DFT results

HSE06 run on polar orthorhombic HfO₂ (space group Pca2₁, #29), substitutional B on the O site (B_O), site 4a, local environment Hf: 3, O: 1, mean bond length at the site 2.21 Å finished: d_NN(B–O) at q = +5 = 1.44 Å, displacement of B from the lattice site in charge state +5 = 1.65 Å, d_NN(B–O) at q = +3 = 1.50 Å, displacement of B from the lattice site in charge state +3 = 1.28 Å, d_NN(B–O) at q = +2 = 1.47 Å, displacement of B from the lattice site in charge state +2 = 1.32 Å
r2SCAN run on triclinic ordered Hf₀.₅Zr₀.₅O₂ (space group P1̄, #2), interstitial B (Bᵢ), ordered phase of the alloy finished: d_NN(B–O) at q = 0 = 1.45 Å, d_NN(B–O) at q = -1 = 1.50 Å
DD-RSH-CAM run on C-type Dy₂O₃, substitutional B on the O site (B_O) finished: d_NN(B–O) at q = +2 = 1.39 Å, displacement of B from the lattice site in charge state +2 = 2.33 Å, d_NN(B–O) at q = +1 = 1.40 Å, displacement of B from the lattice site in charge state +1 = 2.38 Å, d_NN(B–O) at q = 0 = 1.48 Å, displacement of B from the lattice site in charge state 0 = 1.67 Å
DD-RSH-CAM run on Si2ON2 (space group Cmc21), interstitial B finished: d_NN(B–O) at q = +3 = 1.32 Å, d_NN(B–O) at q = +2 = 1.47 Å, d_NN(B–N) at q = +1 = 1.39 Å, d_NN(B–O) at q = 0 = 1.23 Å, d_NN(B–O) at q = -1 = 1.28 Å, d_NN(B–O) at q = -2 = 1.42 Å
HSE06 run on trigonal YOF, interstitial B (Bᵢ) finished: d_NN(B–O) at q = +3 = 1.36 Å, d_NN(B–O) at q = +1 = 1.42 Å, d_NN(B–O) at q = 0 = 1.50 Å, d_NN(B–O) at q = -1 = 1.33 Å, d_NN(B–O) at q = -2 = 1.41 Å, d_NN(B–O) at q = -3 = 1.48 Å
r2SCAN run on MgAl2O4 spinel (space group Fd-3m), B on O's site (remark: this charge state isn't settled) finished: d_NN(B–O) at q = +5 = 1.38 Å, displacement of B from the lattice site in charge state +5 = 2.78 Å, d_NN(B–O) at q = +3 = 1.42 Å, displacement of B from the lattice site in charge state +3 = 1.54 Å, d_NN(B–O) at q = +2 = 1.54 Å, displacement of B from the lattice site in charge state +2 = 1.41 Å
DD-RSH-CAM run on ferroelectric orthorhombic ZrO₂, interstitial B (Bᵢ) finished: d_NN(B–O) at q = +3 = 1.34 Å, d_NN(B–O) at q = -1 = 1.47 Å
r2SCAN run on bixbyite Y₂O₃, substitutional B on the Y site (B_Y), lattice site of multiplicity 8 and Wyckoff letter a, bonded to 6 O, bond lengths averaging 2.28 Å finished: d_NN(B–O) at q = +4 = 1.41 Å, displacement of B from the lattice site in charge state +4 = 1.15 Å, d_NN(B–O) at q = +1 = 1.39 Å, displacement of B from the lattice site in charge state +1 = 1.22 Å, d_NN(B–O) at q = 0 = 1.39 Å, displacement of B from the lattice site in charge state 0 = 1.22 Å
HSE06 run on tetragonal HfSiO₄ (space group I4₁/amd, #141), substitutional B on the O site (B_O) finished: d_NN(B–O) at q = +1 = 1.59 Å, displacement of B from the lattice site in charge state +1 = 1.27 Å, d_NN(B–Si) at q = -1 = 1.83 Å, displacement of B from the lattice site in charge state -1 = 0.17 Å, d_NN(B–Si) at q = -2 = 1.82 Å, displacement of B from the lattice site in charge state -2 = 0.36 Å
DD-RSH-CAM run on bixbyite In₂O₃ (space group Ia3̄, #206), substitutional B on the O site (B_O) (remark: this charge state isn't settled) finished: d_NN(B–O) at q = +5 = 1.45 Å, displacement of B from the lattice site in charge state +5 = 2.56 Å, d_NN(B–O) at q = +4 = 1.46 Å, displacement of B from the lattice site in charge state +4 = 2.60 Å, d_NN(B–O) at q = +3 = 1.46 Å, displacement of B from the lattice site in charge state +3 = 2.66 Å
HSE06 run on rhombohedral ZnInGaO₄ (space group R3m, #160), substitutional B on the In site (B_In) (remark: this charge state isn't settled) finished: d_NN(B–O) at q = +3 = 1.48 Å, displacement of B from the lattice site in charge state +3 = 0.76 Å